DFT results

Within r2SCAN+U with the gap of HSE06, with independent particles, CdV₂O₆ [C2/m] is found to have a thin-film extinction coefficient (k) at λ = 248 nm of 0.79 and an optical constant n of the film at a wavelength of 248 nm of 2.83.
Zr₂TiN₄ [Pnma] was studied in r2SCAN with the gap of HSE06, with independent particles, where its thin-film extinction coefficient (k) at λ = 248 nm equals 1.52 and its optical constant n of the film at a wavelength of 248 nm equals 2.97.
LiVN2 [I-42d] was studied in r2SCAN with the gap of HSE06, with independent particles, where its thin-film extinction coefficient (k) at λ = 248 nm equals 1.54 and its optical constant n of the film at a wavelength of 248 nm equals 2.24.
Within r2SCAN+rVV10, with independent particles, ThIr2CdBi2 [P-4m2] is found to have a thin-film extinction coefficient (k) at λ = 248 nm of 2.56 and an optical constant n of the film at a wavelength of 248 nm of 2.53.
Within r2SCAN, with independent particles, LiSc₃Se₄ [R3̄m] is found to have a thin-film extinction coefficient (k) at λ = 248 nm of 1.55 and an optical constant n of the film at a wavelength of 248 nm of 2.56.
Ga4HfSe6 [R-3m] was studied in r2SCAN+D4 with the gap of HSE06, with independent particles, where its thin-film extinction coefficient (k) at λ = 248 nm equals 1.63 and its optical constant n of the film at a wavelength of 248 nm equals 3.63.
6H-BaRuO3 [P63/mmc] was studied in r2SCAN, with independent particles, where its thin-film extinction coefficient (k) at λ = 248 nm equals 0.90 and its optical constant n of the film at a wavelength of 248 nm equals 2.14.
LiBa3Ru2O9 [Cmcm] was studied in r2SCAN with the gap of HSE06, with independent particles, where its thin-film extinction coefficient (k) at λ = 248 nm equals 0.47 and its optical constant n of the film at a wavelength of 248 nm equals 2.10.